compound, system, theory, zinc-67 nuclear quadrupole coupling constant (NQCC) [MHz], spin density integrated over the atom's Voronoi cell [electrons]
ZnO, "complex of Sn substituting for Zn and a Zn vacancy, charge +1, spin 1/2, about C1 symmetry, nucleus: Zn with 4 O at 1.94 to 2.00 Å, 2.0 Å from the atom with the most spin", DD-PBE0 on HSE06 geometries, 15.9, 0.007